First-principles data

Formula & Case & Functional & Remark & Result \\
\hline
H as an interstitial at the interface of Pt(110) on β-Ga2O3(100) & 1.89×10¹⁴ per cm² & HSE06 & the contact is strongly strained; a lone dopant may differ; an idealized interface; the same calculation in r2SCAN failed its lab check on Si and Ge & interstitial site energy deep inside β-Ga$_{2}$O$_{3}$, referenced to the main interface site 1.58 eV; relative energy of the interface interstitial (main interface site as zero) 0.00 eV; E(interstitial in Pt interior) − E(main interface site) 1.03 eV \\
R-3m Sb2Te3(0001) on P31c Si3N4(10-10) & - & r²SCAN+rVV10 & - & ideal work of separation (W$_{sep}$) 0.80 J/m^2; shortest interatomic distance across the interface 2.09 Å; interfacial dipole shift -0.03 eV \\
cubic AlP (110)/tetragonal Si$_{3}$Ge (112) [diamond structure (110)] interface & - & HSE06 & not checked against measurements & valence band discontinuity ΔE$_{v}$ (positive if higher in AlP) -1.33 eV; conduction band discontinuity ΔE$_{c}$ (positive if higher in AlP) 0.09 eV \\
crystalline HfNbC2 on amorphous Al2O3 with 4.5 O/nm² between them & - & r²SCAN with HSE06 band edges & a learned potential made the glass; doubtful & p-type barrier height 4.333 eV \\
PbZrO$_{3}$–KNbO$_{3}$ heterointerface on Ba$_{0.5}$Pb$_{0.5}$SnO$_{3}$(001) & - & a dielectric-dependent hybrid + SOC & - & valence band discontinuity ΔE$_{v}$ (positive if higher in PbZrO$_{3}$) 0.531 eV; theoretical energy gap of PbZrO$_{3}$ 3.570 eV; theoretical energy gap of KNbO$_{3}$ 2.692 eV \\
ZnC$_{4}$H$_{2}$O$_{4}$(H$_{2}$O)$_{2}$ homobilayer & - & r²SCAN+rVV10 & - & work of adhesion (W$_{ad}$) 0.613 J/m^2; interlayer sliding stiffness 52.9 GPa/nm; interlayer gap d$_{gap}$ (nucleus to nucleus) 0.702 Å \\
P63/mmc Be(0001) on Pnma CaSnO3(001) & - & r²SCAN+rVV10 & this method failed a lab check: work of separation & ideal work of separation (W$_{sep}$) 2.66 J/m^2 \\
cubic Ca (100) with a cubic TaN (100) overlayer & - & r²SCAN+rVV10 & - & ideal work of separation (W$_{sep}$) 1.39 J/m^2; shortest interatomic distance across the interface 2.38 Å; work function of TaN minus that of Ca 0.25 eV \\